Computed values

Crystal & Case & Method & Remark & Thermochemical threshold E_th(0 K) [eV] \\
\hline
ClO3 + F⁻ channel of DEA to gaseous ClO3F & - & CCSD(T)//ωB97X-D3(BJ) & not checked against measurements & -0.63 \\
the gas-phase ion-pair formation e⁻ + SiEtCl → SiCl⁻ + C2H5⁺ + e⁻ & - & r²SCAN-D4//ωB97X-D3(BJ) & not checked against measurements & 9.60 \\
electron-induced loss of a singly charged iodine cation from gas-phase TaOI2 leaving neutral TaOI and 2 free electrons & - & PBE0-D3(BJ)//ωB97X-D3(BJ) & not checked against measurements; includes a large, rough spin-orbit shift; a ground state's spin is unsure & 14.13 \\
gas-phase dissociative ionization e⁻ + TMDSO → (CH3)2SiHOSi(CH3)2 + H⁺ + 2 e⁻ & parent molecule: 1,1,3,3-tetramethyldisiloxane & CCSD(T)//ωB97X-D3(BJ) & not checked against measurements & 17.63 \\
gas-phase dissociative ionization e⁻ + SnMeF3 → SnF3⁺ + CH3 + 2 e⁻ & - & PBE0-D3(BJ)//ωB97X-D3(BJ) & not checked against measurements & 13.12 \\
gas-phase dissociative ionization e⁻ + SiMe(NMe2)2 → Si(NMe2)2 + CH3⁺ + 2 e⁻ & - & CCSD(T)//ωB97X-D3(BJ) & not checked against measurements & 11.50 \\
gas-phase dissociative electron attachment e⁻ + InMe2 → InMe⁻ + CH3 & - & ωB97M-V//ωB97X-D3(BJ) & not checked against measurements & 1.01 \\
electron ionization of gaseous AlCl3(OH2) with neutral loss of AlCl3 to leave H2O⁺ and 2 free electrons & - & r²SCAN-D4//ωB97X-D3(BJ) & not checked against measurements & 13.49 \\
gas-phase dissociative ionization e⁻ + InF3(NHMe2) → InF2(NHMe2) + F⁺ + 2 e⁻ & - & PBE0-D3(BJ)//ωB97X-D3(BJ) & not checked against measurements & 22.10 \\
gas-phase dissociative electron attachment e⁻ + InH(OMe) → In(OMe)⁻ + H & - & B2GP-PLYP-D3(BJ)//ωB97X-D3(BJ) & not checked against measurements & 0.63 \\
gas-phase negative ion formation via e⁻ + IrCl2(OH) → IrCl(OH)⁻ + Cl & - & CCSD(T)//ωB97X-D3(BJ) & not checked against measurements; a ground state's spin is unsure & 0.12 \\
electron-induced loss of a singly charged hydrogen cation from gas-phase AsH(SiH3) leaving neutral As(SiH3) and 2 free electrons & - & CCSD(T)//ωB97X-D3(BJ) & not checked against measurements & 16.49 \\
gas-phase ion-pair formation e⁻ + SiMe3I → SiMe2I⁺ + CH3⁻ + e⁻ & - & PBE0-D3(BJ)//ωB97X-D3(BJ) & not checked against measurements & 10.47 \\
electron-impact cracking of TiOI gas to TiI⁺ + O + 2e⁻ & - & B2GP-PLYP-D3(BJ)//ωB97X-D3(BJ) & not checked against measurements & 14.01 \\
the gas-phase dissociative electron attachment e⁻ + AlH2(vinyl) → AlH(vinyl)⁻ + H & - & CCSD(T)//ωB97X-D3(BJ) & not checked against measurements & 2.50 \\
AlH2(CO) + H⁻ channel of DEA to gaseous AlH3(CO) & - & B2GP-PLYP-D3(BJ)//ωB97X-D3(BJ) & not checked against measurements & 2.64 \\
the gas-phase dissociative electron attachment e⁻ + AuBr2 → AuBr + Br⁻ & - & CCSD(T)//ωB97X-D3(BJ) & not checked against measurements; includes a large, rough spin-orbit shift & -1.22 \\
the gas-phase dissociative ionization e⁻ + InCl2(OSiMe3) → InCl(OSiMe3)⁺ + Cl + 2 e⁻ & - & r²SCAN-D4//ωB97X-D3(BJ) & not checked against measurements & 11.18 \\
gas-phase dissociative ionization e⁻ + InCl(NMe2)2 → In(NMe2)2⁺ + Cl + 2 e⁻ & - & B2GP-PLYP-D3(BJ)//ωB97X-D3(BJ) & not checked against measurements; a ground state's spin is unsure & 10.31 \\
gas-phase dissociative ionization e⁻ + SnH3(NMe2) → SnH3 + NMe2⁺ + 2 e⁻ & - & B2GP-PLYP-D3(BJ)//ωB97X-D3(BJ) & not checked against measurements; a ground state's spin is unsure; the ion is taken intact, though it has a lower isomer & 11.40 \\
electron ionization of gaseous ZnCl2(AsH3) with neutral loss of ZnCl2 to leave AsH3⁺ and 2 free electrons & - & PBE0-D3(BJ)//ωB97X-D3(BJ) & not checked against measurements & 10.04 \\
the gas-phase ion-pair formation e⁻ + Mo(NtBu)Me → Mo(NtBu)⁺ + CH3⁻ + e⁻ & - & PBE0-D3(BJ)//ωB97X-D3(BJ) & not checked against measurements & 8.82 \\
gas-phase negative ion formation via e⁻ + CHI → CI⁻ + H & - & CCSD(T)//ωB97X-D3(BJ) & not checked against measurements; a ground state's spin is unsure; spin-contaminated & 1.72 \\
gas-phase negative-ion formation process TiI + e⁻ → I + Ti⁻ & - & PBE0-D3(BJ)//ωB97X-D3(BJ) & not checked against measurements; includes a large, rough spin-orbit shift & 2.95 \\
gas-phase dissociative electron attachment e⁻ + NbO(OMe) → NbO⁻ + OCH3 & - & CCSD(T)//ωB97X-D3(BJ) & not checked against measurements; some of this molecule's thresholds have a large triples correction & 2.97 \\
electron-impact cracking of GeOF2 gas to GeF2⁺ + O + 2e⁻ & - & r²SCAN-D4//ωB97X-D3(BJ) & not checked against measurements & 14.42 \\
the gas-phase dissociative electron attachment e⁻ + MnO2Cl → MnOCl + O⁻ & - & r²SCAN-D4//ωB97X-D3(BJ) & not checked against measurements; a ground state's spin is unsure & 3.20 \\
the gas-phase dissociative ionization e⁻ + CrCl → Cr⁺ + Cl + 2 e⁻ & - & ωB97M-V//ωB97X-D3(BJ) & not checked against measurements & 10.69 \\
gas-phase ion-pair formation e⁻ + Ta(NtBu)(OH)3 → Ta(NtBu)(OH)2⁺ + OH⁻ + e⁻ & - & ωB97M-V//ωB97X-D3(BJ) & not checked against measurements & 10.64 \\
gas-phase negative ion formation via e⁻ + TaF3(OH) → TaF2(OH)⁻ + F & - & B2GP-PLYP-D3(BJ)//ωB97X-D3(BJ) & not checked against measurements & 5.23 \\
ScCl2(PH3) + Cl⁻ channel of DEA to gaseous ScCl3(PH3) & - & ωB97M-V//ωB97X-D3(BJ) & not checked against measurements; unsure, as CCSD(T) disagrees & 1.56 \\
gas-phase ion-pair formation e⁻ + SiF2(NMe2) → SiF2⁻ + NMe2⁺ + e⁻ & - & CCSD(T)//ωB97X-D3(BJ) & not checked against measurements; a ground state's spin is unsure; the ion is taken intact, though it has a lower isomer & 10.75 \\